{"formula": "Ba2Zn4AlSi3", "sg": "#115", "xc": "DFT-r2SCAN", "DOS(EF) [per eV per atom]": 0.23}